Calculated properties

Ag3Sn2Si3P6 in No. 217 / r²SCAN+rVV10 / net magnetization: 0.0 μB/atom
Sr3Al2Hf2SiO12 in No. 142 / HSE06 / net magnetization: 0.0 μB/atom
Gd3ZrO5N in No. 36 / HSE06 (remark: the magnetic order is undecided) / net magnetization: 0.0 μB/atom
LiLu2Te4 in No. 166 / r²SCAN+rVV10 / net magnetization: 0.0 μB/atom
Re2OsCu in No. 63 / r2SCAN / net magnetization: 0.0 μB/atom
HfNbSb in No. 139 / r2SCAN / net magnetization: 0.0 μB/atom
Mg4HfTi3N8 in No. 166 / r²SCAN+rVV10 / net magnetization: 0.0 μB/atom
Ba2OsO6 in No. 225 / r2SCAN / net magnetization: 0.0 μB/atom
TlIn5Hf2(BO3)8 in No. 148 / r2SCAN / net magnetization: 0.0 μB/atom
AgHg2InS4 in No. 121 / r2SCAN / net magnetization: 0.0 μB/atom
LuTa3O9 in No. 26 / r2SCAN / net magnetization: 0.0 μB/atom
Ca3CrN3 in No. 176 / r2SCAN (remark: the magnetic order is undecided) / net magnetization: 0.0 μB/atom
CuPO3 in No. 82 / HSE06 / net magnetization: 0.0 μB/atom
K2CaOsO6 in No. 225 / r²SCAN+U / net magnetization: 0.0 μB/atom
Sb4OS3Br4 in No. 1 / r2SCAN / net magnetization: 0.0 μB/atom
ScAlO3 in P63cm / r2SCAN / net magnetization: 0.0 μB/atom
ε-Cu3Sn in Cmcm / r2SCAN / net magnetization: 0.0 μB/atom
Co10Te3 in No. 194 / r2SCAN / net magnetization: 1.5 μB/atom
tetragonal scheelite BiVO4 / HSE06 / net magnetization: 0.0 μB/atom
BaNiAs2O7 in No. 14 / r²SCAN+U / net magnetization: 0.0 μB/atom
CuAu-ordered CuInS2 in No. 115 / PBE0 / net magnetization: 0.0 μB/atom
Pt4ZnAl4Si3 in No. 160 / revTPSS / net magnetization: 0.0 μB/atom
Hf6Sn3C4 in No. 160 / r2SCAN / net magnetization: 0.0 μB/atom
AuInS2 in No. 166 / r2SCAN / net magnetization: 0.0 μB/atom